Computed values

Crystal  Symmetry  Case  Method  Remark  Result
InSb (F-43m) with Ge replacing 3.12% of the In atoms (4.5×10²⁰ cm⁻³)  -  ordered doping with neutral centers, lattice parameters constrained to undoped r2SCAN+rVV10 values, excluding spin-orbit coupling  TASK on r²SCAN geometries  not checked against measurements  change in VBM energy due to doping, with the host atom cores as reference -0.032 eV; Bloch character retained by the valence band edge 99 %; fraction of the valence band edge state on germanium 0.3 %; shift of the conduction band minimum on doping, referenced to the host atomic cores -0.256 eV; spectral weight retained by the conduction band edge 79 %; Ge character at the bottom of the conduction band 6.5 %
SiO2(101) surface (α-cristobalite) bearing 4.9 OH/nm² as single silanols  -  reaction O-Sb(OEt)2* + H → O-Sb(OEt)* + EtOH (ligand's removal by a hydrogen atom; following O-H* + Sb(OEt)3 → O-Sb(OEt)2* + EtOH; the grafted Sb is bonded to one O of the surface), 1.63 nm² slab cell  transition-state theory on HSE06-D3(BJ)//r²SCAN+rVV10  not checked against measurements; a lower path may exist  log10 of the reaction rate per free site in s⁻¹ from the gas at 1 Torr and 100 °C -3.0; log10 of the reaction rate per free site in s⁻¹ from the gas at 1 Torr and 200 °C -1.4; log10 of the reaction rate per free site in s⁻¹ from the gas at 1 Torr and 300 °C -0.3; log10 of the reaction rate per free site in s⁻¹ from the gas at 1 Torr and 400 °C 0.5
TiN(111), with a full layer of NH in the places of the next N  -  reaction N-H* + WF6 → N-WF5* + HF (first ligand exchange), 0.93 nm² slab cell  transition-state theory on RPBE//r²SCAN+rVV10  r2SCAN+rVV10 missed its lab check on barriers; a higher saddle may lie on the way; a lower path may exist  log10[k(400 °C)/s⁻¹], starting from the adsorbed state -6.2
cubic zinc telluride (ZnTe)  F-43m, #216  Bi at the Zn position (Bi_Zn), lowest-energy structure taken separately for each charge  r2SCAN  not checked against measurements  diagonal component of the isotropic elastic dipole tensor, P_11 = P_22 = P_33 (charge state +1, E_F at VBM, positive for lattice expansion) 10.1 eV
amorphous indium-zinc oxide (1:2 In:Zn)  -  O atom (bonded to 1 In and 3 Zn; 3.94 Å from the defect) at interstitial H (charge -1; as H on metal; nearest metals Zn at 1.7 Å, Zn at 2.0 Å, In at 2.0 Å, In at 2.8 Å and Zn at 3.3 Å)  LAK on r²SCAN geometries  such values missed their lab check; a learned potential made the glass; it may ionize in a larger cell; usually not the lowest form at this charge  ¹⁷O quadrupole coupling C_Q (eQV_zz/h) 1.73 MHz
reaction 1/2 Al(CH3)3(g) + NiCl2(g) → Ni(s) + 1/2 Al(CH3)Cl2(g) + CH3Cl(g)  -  -  CCSD(T) with measured sublimation enthalpies  -  reaction enthalpy ΔH at T = 298 K -2.01 eV
amorphous Ga-Zn oxide (Ga:Zn = 1:5)  -  Ga atom (bonded to 4 O at 1.81 to 1.88 Å) (the lower in coupling of 2 such), defect-free, quenched sample 5  r²SCAN with semicore states  such values missed their lab check; a learned potential made the glass  NQCC C_Q for Ga-71 -13.7 MHz
Si(100)-(2×1), with one NH2 and one H on each dimer, and every NH2 on the same side of the row  -  band of the Si-N stretch of NH2 bonded to Si (2 modes per cell) at the reacting site after the step N-H* + HfCl4 → N-HfCl3* + HCl, 1.2 nm² cell  PBEsol  the product may have lower forms  intensity-weighted band centre (harmonic) 788 1/cm
wet-etch step in which HF and H3O⁺ in water jointly break the Si-N bond of the SiBN cluster model SiF3-NHBH2  -  explicit solvation by 3 extra waters, 1 molar etchant in preassociated form, associative channel  ωB97M-V/SMD//B3LYP-D4  this method missed its lab check  electronic energy change on forming the reactant complex from the isolated reactants -24.5 kJ/mol; E_el(TS1) − E_el(separated reactants) for Si–F bond formation with H transfer -25.9 kJ/mol; electronic energy of INT1 (adduct) relative to the isolated reactants -50.4 kJ/mol; ΔE_elec of the H-transfer transition state TS2 vs. separated reactants -11.5 kJ/mol; E_el(INT2, adduct) − E_el(separated reactants) -54.3 kJ/mol; electronic energy of TS3 (Si-N bond cleavage) relative to the separated reactants -50.2 kJ/mol
amorphous indium-gallium oxide (1:5 In:Ga)  -  Ga atom (bonded to 4 O; 3.60 Å from the defect) at interstitial H (charge -1; as H on metal; nearest metals Ga at 1.7 Å, In at 1.8 Å, Ga at 2.3 Å, In at 2.8 Å and Ga at 3.6 Å)  LAK on r²SCAN geometries  such values missed their lab check; a learned potential made the glass; usually not the lowest form at this charge; the sign means little, as η is near 1  NQCC C_Q for Ga-71 21.1 MHz
gaseous Cu(CO)  -  name: carbonylcopper  r²SCAN-D4//ωB97X-D3(BJ)  not checked against measurements; a ground state's spin is unsure; this method's vertical and adiabatic electronic energies are in an impossible order, so at least one is poor  electron affinity (adiabatic, anion in loosely held pieces) 0.43 eV
4H-SiC(000-1) with each top C singly capped by H, 12.2 H per nm² of which are replaced by I  -  removal of one surface atom as SiI3(g), lateral cell area of 0.98 nm²  r²SCAN+rVV10  not checked against measurements; a rebuilt layer, which a real surface needn't reach; an upper bound; on the hexagonally stacked one of this polytype's two terraces  lowest removal energy found among the sites, with any ligands supplied by the surface 4.38 eV
wurtzite aluminum nitride  P63mc, #186  Li–Y defect pair (Li_Al–Y_Al), charge -1, spin 1/2, about Cs symmetry, nucleus: Al with 4 N at 1.87 to 1.90 Å, 3.09 Å from the atom with the most spin  PBEsol on HSE06 geometries  the isotropic part lacks core polarization  ²⁷Al isotropic hyperfine coupling constant 3.58 MHz; axial part b of the aluminum-27 hyperfine interaction (A∥ = A_iso + 2b) 0.38 MHz
cyclo[C(CC)CCHCHCH] adsorbed on Al/Ru-terminated RuAl(110)  -  -  r²SCAN+rVV10//rev-vdW-DF2  the same calculation in rev-vdW-DF2 missed its lab check; the slab's lower magnetic state isn't used  formation energy ΔE_f with respect to gaseous CH4 and H2 8.76 eV
alpha-Al2O3  R-3c  interstitial C, charge +4  r²SCAN + T-matrix  not checked against measurements; the defect's scattering is probably a little low; a charged defect's resonance can depend on the cell's size  f_res,min from the phonon scattering phase shifts, sharp or broad resonance 7.4 THz
NbSi2  P6222  dissolved Ir, rich limits set by the pure elements or spontaneous vacancies, ignoring other compounds  r2SCAN  this method missed its lab check; this route is in doubt  equilibrium activation energy for diffusion by the Nb vacancy mechanism, relative to its most stable site (Nb-rich limit) 9.27 eV; Si-rich equilibrium activation enthalpy of diffusion via V_Nb, with its most stable site as the zero of energy 6.92 eV